Computed values

Ba2InAsS5 (No. 36), valence-band holes; HSE06 + SOC; Seebeck coefficient (1e+18 cm⁻³ doping, 600 K) 655 μV K⁻¹; Seebeck coefficient (1e+19 cm⁻³ doping, 600 K) 456 μV K⁻¹; Seebeck coefficient (1e+20 cm⁻³ doping, 600 K) 259 μV K⁻¹; Seebeck coefficient (1e+21 cm⁻³ doping, 600 K) 73 μV K⁻¹